Calculations on Ca3ThN3 (space group Pm-3m) with r²SCAN+rVV10 yield a volume of 18.1 Å3/atom.